We ran DFT-r2SCAN on tetragonal CsNaMg2Bi2 [P4mm, #99] and found that its theoretical electronic band gap is 0.62 eV.

When AgCuAl4 [P4/mcc] is calculated with DFT-r2SCAN, the density of electronic states g(E) within roughly 0.4 eV on either side of the Fermi level is 0.302 states/eV per atom.

We ran DFT-PBEsol on hexagonal Ta3Co2In3 [P-62m, #189] and found that its C13 is 132.3 GPa, its C33 is 240.6 GPa, its C44 is 91.71 GPa, its largest atomic spin magnetic moment is 0.731 Bohr magnetons, its polycrystalline Poisson's ratio ν (Hill average) is 0.304 and its longitudinal acoustic velocity (polycrystalline average) is 4.649 km s⁻¹.

When tetragonal NbTa7 [P4/mmm, #123] is calculated with DFT-r2SCAN, the density of electronic states g(E) within roughly 0.2 eV on either side of the Fermi level is 1.318 states/eV per atom.